With r2SCAN on r2SCAN+rVV10 geometries, we obtain for a C atom (bonded to 3 H and N; one of 3 alike) of intact adsorbed NMe3 on dried amorphous SiO2, with strained, exposed Si and 1.4 free OH per nm² (coverage 0.69 per nm²) (remark: one small patch, and a learned potential made the glass; the surface is metastable, as it has a lower form) a net Bader charge of the carbon atom in the ground state of 0.26 e, a C Bader charge (core-hole state, incl. hole charge) of -0.81 e, a Bader electrons gained by the adsorbate upon core-hole creation (overestimates the charge transfer) of 0.10 and a spread of initial-state C 1s binding-energy shifts over like sites (maximum minus minimum) of 0.18 eV.
Calculations on a C atom (in C14H17Ru; bonded to 3 C and Ru; one of 2 alike) of the adsorbed product of the step Ru(EtCp)2 → C14H17Ru* + H* (Ru(EtCp)2 dissociates at a C-H bond of an ethyl's CH3) on (2×2)-O/Ru(0001) (0.25 ML, hcp hollow) (coverage 0.99 per nm²) with r2SCAN on r2SCAN+rVV10 geometries (remark: the product may have lower forms) yield a net Bader charge of the carbon atom in the ground state of -0.12 e.